Simulation summary

tetragonal Hf₄MoSi₃ [I4/mcm, tetragonal], -0.8% biaxial strain in the (110) plane
functional: SevenNet-0 (machine-learned potential)
energy relative to the unstrained cell: 1.587 meV/atom
mean in-plane stress, positive in tension: -1.842 GPa

LiN3 [R-3m], +3.38% shear strain between [0001] and [1-100]
functional: DFT-PBEsol
energy relative to the unstrained cell: -0.549 meV/atom
shear stress: -0.397 GPa

tetragonal CuBS₂ [I4̄2d, tetragonal], -1.6% biaxial strain in the (100) plane
functional: DFT-r2SCAN
energy relative to the unstrained cell: 4.463 meV/atom
mean in-plane stress, positive in tension: -3.134 GPa

trigonal In₂TiF₆ [P3̄m1, trigonal], +2.4% uniaxial strain along [1-100], other dimensions held
functional: DFT-PBEsol
energy relative to the unstrained cell: 0.464 meV/atom
uniaxial stress, positive in tension: 0.428 GPa